First-principles data

According to Boltzmann equation in PET-MAD, on a structure that the potential relaxed and DFT didn't, TaAu$_{3}$Te$_{4}$ in #215 (temperature: 300) has a relative coherence contribution to the lattice thermal conductivity at room temperature (BTE, machine-learned potential) of 4.40 %, a four-phonon scattering rate normalized to the total rate for heat-carrying phonons at room temperature (BTE with MLP force constants) of 34.4 %, a Λ$_{50}$ at room temperature (phonon BTE, MLIP) of 65.4 nm, a κ$_{lat}$ (a axis, 300 K, MLIP-BTE) of 1.16 W/mK, a κ$_{ph}$,b (300 K, MLIP + BTE) of 1.16 W/mK and a lattice thermal conductivity along the c axis at room temperature (BTE, MLIP) of 1.16 W/mK.